First-principles data

Task: estimate the CCSD(T)//ωB97X-D3(BJ) result for the gas-phase ion-pair formation e⁻ + W(NMe2) → W⁺ + NMe2⁻ + e⁻ (remark: not checked against measurements).
Answer: thermochemical threshold E_th(0 K) 10.70 eV

Q: What does r2SCAN-D4//ωB97X-D3(BJ) give for the gas-phase dissociative ionization e⁻ + Se(iPr)Cl → SeCl⁺ + iPr + 2 e⁻ (remark: not checked against measurements)?
A: The thermochemical threshold E_th(0 K) is 11.56 eV.

Task: estimate the PBE0-D3(BJ)//ωB97X-D3(BJ) result for the gas-phase dissociative ionization e⁻ + Ta(NMe2) → Ta⁺ + NMe2 + 2 e⁻ (remark: not checked against measurements; an atom's spin-orbit lowering may be too small).
Answer: thermochemical threshold E_th(0 K) 10.97 eV

Task: estimate the CCSD(T)//ωB97X-D3(BJ) result for the gas-phase dissociative electron attachment e⁻ + InMe(NMe2) → In(NMe2) + CH3⁻ (remark: not checked against measurements).
Answer: thermochemical threshold E_th(0 K) 0.70 eV

Task: estimate the r2SCAN-D4//ωB97X-D3(BJ) result for the gas-phase ion-pair formation e⁻ + AlMe2(OtBu) → AlMe2⁺ + OtBu⁻ + e⁻ (remark: not checked against measurements).
Answer: thermochemical threshold E_th(0 K) 9.36 eV

Task: estimate the r2SCAN-D4//ωB97X-D3(BJ) result for the gas-phase dissociative ionization e⁻ + InH2Me → InHMe⁺ + H + 2 e⁻ (remark: not checked against measurements).
Answer: thermochemical threshold E_th(0 K) 9.22 eV

Q: What does CCSD(T)//ωB97X-D3(BJ) give for the gas-phase dissociative ionization e⁻ + SnMe3F → SnMe3⁺ + F + 2 e⁻ (remark: not checked against measurements)?
A: The thermochemical threshold E_th(0 K) is 11.75 eV.

Q: What does r2SCAN-D4//ωB97X-D3(BJ) give for the gas-phase dissociative ionization e⁻ + GeCl3(OAc) → GeCl3 + OAc⁺ (rearranged) + 2 e⁻ (remark: not checked against measurements)?
A: The thermochemical threshold E_th(0 K) is 11.33 eV.